4H-carborundum [P63mc], nearest-neighbor Si_{C}–N_{i} pair by DFT-r2SCAN (remark: Si_C–N_i can rearrange into a lower defect; N_i can rearrange into a lower defect) -> complex binding energy (energy cost of separating the pair) for (Si_{C}–N_{i})• formed from Si_{C}× + N_{i}• 1.46 eV, complex binding energy (energy cost of separating the pair) for (Si_{C}–N_{i})′ formed from Si_{C}× + N_{i}′ -0.01 eV
C [Fd-3m], B on C's site next to Be on C's site by DFT-r2SCAN -> complex binding energy (energy cost of separating the pair) for (B_{C}–Be_{C})× formed from B_{C}′ + Be_{C}• 1.65 eV, complex binding energy (energy cost of separating the pair) for (B_{C}–Be_{C})′ formed from B_{C}′ + Be_{C}× 1.10 eV, complex binding energy (energy cost of separating the pair) for (B_{C}–Be_{C})′′ formed from B_{C}′ + Be_{C}′ -1.04 eV
ferroelectric orthorhombic hafnium dioxide, nearest-neighbor Y_{Hf}–Y_{Hf} pair by DFT-r2SCAN -> complex binding energy (energy cost of separating the pair) for (Y_{Hf}–Y_{Hf})× formed from Y_{Hf}× + Y_{Hf}× 0.01 eV, complex binding energy (energy cost of separating the pair) for (Y_{Hf}–Y_{Hf})′′ formed from Y_{Hf}′ + Y_{Hf}′ -0.14 eV
alpha-quartz silicon dioxide [P3221], nearest-neighbor P_{Si}–Zr_{Si} pair by DFT-HSE06 -> complex binding energy (energy cost of separating the pair) for EF at the VBM 0.41 eV, complex binding energy (energy cost of separating the pair) for EF at midgap 0.41 eV, complex binding energy (energy cost of separating the pair) for neutral pair from neutral constituents 0.52 eV